Simulation summary

Compound & Symmetry & Case & Functional & Remark & Result \\
\hline
BeCdGe2P4 & I-4 & Sn_Ge center (site 1 of 2), 1 in 10 & r²SCAN & - & a 5.466 Å; unit cell dimension c 10.77 Å; average distance from the dopant site to its 4 nearest neighbors 2.518 Å; volume change per atom 1.202 % \\
F9H3La4 & Cm & - & r²SCAN & doubtful: the cell and its end members may not have kept one structure & excess enthalpy over a mechanical mixture of P63/mmc LaF3 and P63/mmc LaH3 28.51 meV atom⁻¹ \\
Fe2Pt2V & - & (001)-oriented slab, about 8 Å thick ({110} on the underlying tetragonal axes), with Ir for the outermost Pt & LDA & doubtful & E_vac − EF 4.87 eV \\
fluorite-type PtSn2 & Fm-3m & - & rev-vdW-DF2 & - & DOS within ~0.4 eV of EF 0.374 states/eV per atom \\
Mo3VSe5Te3 & Pm & - & PET-MAD-S 1.6 (machine-learned potential) & doubtful: it includes the strain energy of another functional's geometry & formation energy -0.59 eV/atom \\
As3GeIr4La2 & P-4m2 & - & TASK & - & DOS within ~0.4 eV of EF 0.473 states/eV per atom \\
FInO3Se & P21/m & (100) surface plane, 8.4 Å film & HSE03 & - & calculated minimum direct band gap 4.000 eV \\
Al2As5Ga4Sb & P1 & V_As^{×} center (site 1 of 5), 24-atom cell, from the pure elements & r²SCAN+rVV10 & doubtful: it includes the strain energy of another functional's geometry & formation enthalpy 3.24 eV \\
Sb2AsS2 & C2/m & Pd substituting for S (3-fold site), 1 in 12 & rVV10 & - & DOS within ~0.4 eV of EF 0.087 states/eV per atom \\
H4Na2NiO10Se2 & P-1 & P_O center (site 4 of 5), 1 in 20 & HSE & - & energy of substitution 4.57 eV \\
CsI2KO6 & Pm & - & r²SCAN & - & elastic Debye temperature θD 216.3 K \\
RbSrSb & P4/nmm & (100) surface, 5.6 Å film & HSEsol & - & ionisation energy 2.68 eV \\
BeHgTe5Zn3 & Imm2 & - & GGA-PBEsol & without LO-TO splitting & maximum zone-center phonon frequency (no LO-TO splitting) 449 cm⁻¹ \\
Bi2IInSe4 & C2/m & - & evGW0@r²SCAN & - & calculated largest Eg near the Fermi energy 1.862 eV; calculated occupied-unoccupied gap 1.862 eV \\
Fe4Rh5Zn & P4/mmm & (110) surface, 4.2 Å film & r²SCAN & - & net magnetic moment μ 1.80 μ_B/atom \\
Hf8Sn & I4/mmm & - & PET-OMat-S (machine-learned potential) & - & wavenumber of the lowest-lying optical phonon at the Brillouin zone centre (negative if imaginary) 65.67 cm⁻¹ \\